Crystal & System & Functional & Remark & Result \\
\hline
glassy ZnSnO$_3$ & reaction Zn-O + H2O → Zn-OH + H-O of one molecule with one Zn-O bond, at one 2.01 Å bond picked for a low transition state, with the attacked Zn bonded to 4 O, and the leaving O to 2 Sn and 1 Zn at angles of 98° and 132° to the bond & r2SCAN on r2SCAN+rVV10 geometries & barely checked against measurements; a learned potential made the glass; other bonds change too; probably about 0.2 eV too low, to judge by coupled cluster on molecules; the search is unsure in glasses with a metal & barrier height from the molecule's lowest-energy configuration adjacent to the bond 0.47 eV \\
o-Hf$_{0.5}$Zr$_{0.5}$O$_2$(100) on a-SiO$_2$ & Si atom (bonded to 4 O at 1.59 to 1.65 Å; 1.7 Å from the defect's centre; 0.3 Å into the amorphous SiO2 from the interface) at an O vacancy (charge +2; 1.9 Å into the amorphous SiO2 from the interface) in a stack & r2SCAN ΔSCF on HSE06 geometries & atoms' shifts narrowly missed their lab check; one small model of the interface; the alloy is an ordered stand-in; includes a wider rearrangement of the stack; atoms move off their sites; the defect has rebonded away from its first site; the frozen core made Si's shifts 12% too large in test molecules & defect-induced shift in the Si 2p binding energy of the same atom -0.35 eV \\